crystal & case & functional & remark & result \\
\hline
adsorbed (CH$_{3}$)$_{3}$CN on the (321) surface of molybdenum & 1.67 nm² surface supercell & RPBE//rev-vdW-DF2 & not checked against measurements; a forced packing, past saturation & E$_{f}$/adsorbate (mean) at 4.8 per nm², gas references CH$_{4}$, NH$_{3}$ and H$_{2}$ 4.03 eV; E$_{f}$/adsorbate (mean) at 5.4 per nm², gas references CH$_{4}$, NH$_{3}$ and H$_{2}$ 4.62 eV \\
N/ScSi(010) (adatom layer, Sc/Si-terminated surface, c < a < b) & 1.16 nm² surface supercell & optB88-vdW//rev-vdW-DF2 & not checked against measurements; lies above a mixture of thinner and denser layers in rev-vdW-DF2 & integral formation energy per adsorbate at 3.4 nm⁻², referred to gaseous N$_{2}$ -1.25 eV; integral formation energy per adsorbate at 5.2 nm⁻², referred to gaseous N$_{2}$ -1.22 eV \\
adsorbed layer of fluorine atoms on the N termination of epsilon-TaN(10-11) & 1.12 nm² surface supercell & rev-vdW-DF2 & not checked against measurements; the surface itself rearranges; may be far too high, as forms that rebuild the surface were set aside & integral formation energy per adsorbate at 17.9 nm⁻², referred to gaseous F$_{2}$ -3.83 eV \\
SiF adsorbed on Ni-terminated δ-Ni$_{2}$Si(100) (axes b < a < c) & 1.05 nm² surface supercell & r2SCAN+rVV10//rev-vdW-DF2 & not checked against measurements; the surface itself rearranges; at best metastable in rev-vdW-DF2 & E$_{f}$/adsorbate (mean) at 15.3 per nm², gas references HF, SiH$_{4}$ and H$_{2}$ -1.40 eV \\
an adlayer of Cp on Al/Co-terminated CoAl(110) & 0.91 nm² cell & r2SCAN+rVV10//rev-vdW-DF2 & not checked against measurements; the slab's lower magnetic state isn't used & ΔE$_{f}$ per adsorbate at 1.1 nm^-2 vs. CH$_{4}$(g) and H$_{2}$(g), mean 5.14 eV; ΔE$_{f}$ per adsorbate at 2.2 nm^-2 vs. CH$_{4}$(g) and H$_{2}$(g), mean 5.11 eV; ΔE$_{f}$ per adsorbate at 3.3 nm^-2 vs. CH$_{4}$(g) and H$_{2}$(g), mean 5.51 eV \\
an adlayer of atomic H on Ru(10-11) & 0.93 nm² cell & optB88-vdW//rev-vdW-DF2 & - & integral formation energy per adsorbate at 1.1 nm⁻², referred to gaseous H$_{2}$ -0.61 eV; integral formation energy per adsorbate at 4.3 nm⁻², referred to gaseous H$_{2}$ -0.60 eV; integral formation energy per adsorbate at 7.6 nm⁻², referred to gaseous H$_{2}$ -0.56 eV; integral formation energy per adsorbate at 9.7 nm⁻², referred to gaseous H$_{2}$ -0.54 eV; integral formation energy per adsorbate at 11.9 nm⁻², referred to gaseous H$_{2}$ -0.53 eV; integral formation energy per adsorbate at 15.1 nm⁻², referred to gaseous H$_{2}$ -0.50 eV \\
Si/NiSi(111) adlayer system with atomic Si on the mixed Ni/Si termination & 1.16 nm² surface supercell & rev-vdW-DF2 & not checked against measurements; lies above a mixture of thinner and denser layers in rev-vdW-DF2 & ΔE$_{f}$ per adsorbate at 3.5 nm^-2 vs. SiH$_{4}$(g) and H$_{2}$(g), mean -0.48 eV; ΔE$_{f}$ per adsorbate at 5.2 nm^-2 vs. SiH$_{4}$(g) and H$_{2}$(g), mean -0.26 eV; ΔE$_{f}$ per adsorbate at 7.8 nm^-2 vs. SiH$_{4}$(g) and H$_{2}$(g), mean -0.18 eV; ΔE$_{f}$ per adsorbate at 10.4 nm^-2 vs. SiH$_{4}$(g) and H$_{2}$(g), mean -0.17 eV \\
CH$_{3}$O-covered Si-terminated PtSi(011) (cell axes b < a < c) & 1.58 nm² surface supercell & optB88-vdW//rev-vdW-DF2 & not checked against measurements & E$_{f}$/adsorbate (mean) at 0.6 per nm², gas references CH$_{4}$, H$_{2}$O and H$_{2}$ -0.56 eV; E$_{f}$/adsorbate (mean) at 2.5 per nm², gas references CH$_{4}$, H$_{2}$O and H$_{2}$ -0.61 eV; E$_{f}$/adsorbate (mean) at 3.8 per nm², gas references CH$_{4}$, H$_{2}$O and H$_{2}$ -0.62 eV; E$_{f}$/adsorbate (mean) at 5.1 per nm², gas references CH$_{4}$, H$_{2}$O and H$_{2}$ -0.63 eV \\